Formula; System; Method; Result
gaseous AlH3(NHMe2)⁺; doublet, cation of: (dimethylamine)trihydridoaluminium; ωB97X-D3(BJ); "charge on the Al atom from Hirshfeld population analysis (HPA) 0.56 e; min. Hirshfeld charge, single terminal H on central Al -0.11 e; max q_Hirshfeld(terminal H on central Al) 0.00 e; Hirshfeld charge on the dimethylamine ligand 0.54 e; Al Hirshfeld spin population 0.33; minimum Hirshfeld spin population on a terminal H atom bonded to the central Al 0.00"
gaseous Al(OSiH3); name: (siloxo)aluminium; ωB97X-D3(BJ); "charge on the Al atom from Hirshfeld population analysis (HPA) 0.30 e; Hirshfeld charge on the siloxo ligand -0.30 e"
gaseous AlH2(vinyl)⁺; doublet, cation of: dihydrido(vinyl)aluminium; ωB97X-D3(BJ); "charge on the Al atom from Hirshfeld population analysis (HPA) 0.72 e; partial charge (Hirshfeld) per terminal H on the central Al -0.10 e; sum of Hirshfeld atomic charges over the vinyl group 0.47 e; Al Hirshfeld spin population 0.10; Hirshfeld spin population on each terminal H atom bonded to the central Al 0.03; spin population on the CH=CH2 group (Hirshfeld) 0.88"
gaseous Al(OH); name: hydroxoaluminium; ωB97X-D3(BJ); "charge on the Al atom from Hirshfeld population analysis (HPA) 0.25 e; Hirshfeld charge on the OH ligand -0.25 e"
gaseous Al(O)Me⁺; doublet, cation of: methyloxoaluminium; ωB97X-D3(BJ); "charge on the Al atom from Hirshfeld population analysis (HPA) 1.08 e; charge on the O atom from Hirshfeld population analysis (HPA) -0.16 e; methyl ligand charge (Hirshfeld) 0.09 e; Al Hirshfeld spin population 0.08; O Hirshfeld spin population 0.93; Hirshfeld spin population of the methyl group -0.01"
gaseous AlEtCl⁺; singlet, cation of: chloro(ethyl)aluminium; ωB97X-D3(BJ); "charge on the Al atom from Hirshfeld population analysis (HPA) 0.92 e; Hirshfeld charge of the ethyl ligand 0.11 e; charge on the Cl atom from Hirshfeld population analysis (HPA) -0.03 e"
gaseous AlH3(PH3)⁻; doublet, in loosely held pieces, anion of: trihydrido(phosphine)aluminium; ωB97X-D3(BJ); "charge on the Al atom from Hirshfeld population analysis (HPA) 0.10 e; Al Hirshfeld spin population 0.13"
gaseous AlCl(NHtBu)⁺; singlet, rearranged, cation of: (tert-butylamido)chloroaluminium; ωB97X-D3(BJ); "charge on the Al atom from Hirshfeld population analysis (HPA) 0.76 e; charge on the Cl atom from Hirshfeld population analysis (HPA) -0.07 e"
gaseous AlH(OtBu); name: (tert-butoxo)hydridoaluminium; ωB97X-D3(BJ); "charge on the Al atom from Hirshfeld population analysis (HPA) 0.37 e; charge from Hirshfeld population analysis on the lone H bound to the central Al -0.15 e; net Hirshfeld charge on the OtBu ligand -0.22 e; Al Hirshfeld spin population 0.77; Hirshfeld spin population on the terminal H atom bonded to the central Al 0.13; tert-butoxo ligand spin population (Hirshfeld analysis) 0.10"
gaseous AlCpH; name: (cyclopentadienyl)hydridoaluminium; ωB97X-D3(BJ); "charge on the Al atom from Hirshfeld population analysis (HPA) 0.27 e; Cp ligand charge (Hirshfeld) -0.11 e; charge from Hirshfeld population analysis on the lone H bound to the central Al -0.16 e; Al Hirshfeld spin population 0.67; cyclopentadienyl ligand spin population from Hirshfeld analysis 0.17; Hirshfeld spin population on the terminal H atom bonded to the central Al 0.16"
gaseous AlCl2(NHMe)⁻; doublet, anion of: dichloro(methylamido)aluminium; ωB97X-D3(BJ); "charge on the Al atom from Hirshfeld population analysis (HPA) 0.11 e; net charge on each Cl atom from Hirshfeld population analysis -0.37 e; Hirshfeld charge on the methylamido ligand -0.36 e; Al Hirshfeld spin population 0.74; Hirshfeld spin density on each chlorine atom 0.08; Hirshfeld spin population on the methylamido ligand 0.10"